Calculated properties

Compound, Space group, System, Functional, Remark, Result
Mn5Si3-type Zr5Si3, "P63/mcm, No. 193", dilute P dopant, r2SCAN meta-GGA, it replaces Si, ΔH_sol at saturation 0.08 eV; solute misfit volume -3.1 Å³ per solute atom
V2La3N6, "I4/mmm, No. 139", dilute Cu dopant, r2SCAN meta-GGA, it replaces V, ΔH_sol at saturation 1.58 eV; solute misfit volume 3.3 Å³ per solute atom
CsCl-type ruthenium monosilicide, "Pm-3m, No. 221", dilute substitutional B on the Si site, r2SCAN meta-GGA, -, ΔH_sol at saturation 0.99 eV; solute misfit volume -1.6 Å³ per solute atom
211 MAX phase vanadium aluminum carbide, -, dilute Ru dopant, r2SCAN meta-GGA, it replaces Al, ΔH_sol at saturation 1.11 eV; solute misfit volume -0.4 Å³ per solute atom
Co2Si, Pnma, dilute Rh solute, r2SCAN meta-GGA, it replaces Co, ΔH_sol at saturation 0.40 eV; solute misfit volume 5.0 Å³ per solute atom
V5Ge3, "I4/mcm, No. 140", dilute Ru dopant, r2SCAN meta-GGA, it replaces V, ΔH_sol at saturation 0.16 eV; solute misfit volume 2.2 Å³ per solute atom
rocksalt titanium nitride, "Fm-3m, No. 225", dilute As dopant, r2SCAN meta-GGA, it replaces N, ΔH_sol at saturation 4.31 eV; solute misfit volume 14.6 Å³ per solute atom
stannite SnHgCu2Te4, -, dilute Ru dopant, r2SCAN+rVV10, it replaces Sn, ΔH_sol at saturation 1.87 eV; solute misfit volume -23.7 Å³ per solute atom
hexagonal tungsten mononitride, "P-6m2, No. 187", dilute substitutional F on the N site, r2SCAN meta-GGA, -, ΔH_sol at saturation 3.13 eV; solute misfit volume 5.8 Å³ per solute atom
L12 AuCu3, "Pm-3m, No. 221", dilute Zr dopant, r2SCAN meta-GGA, it replaces Cu, ΔH_sol at saturation 1.83 eV; solute misfit volume 11.9 Å³ per solute atom
D022 titanium trialuminide, -, dilute Ge dopant, r2SCAN meta-GGA, it replaces Al, ΔH_sol at saturation -0.17 eV; solute misfit volume -0.8 Å³ per solute atom
C14 Laves phase Fe2Ti, "P63/mmc, No. 194", dilute Mn dopant, r2SCAN meta-GGA, it replaces Ti, ΔH_sol at saturation -0.20 eV; solute misfit volume -0.9 Å³ per solute atom; μ_solute 3.7 μB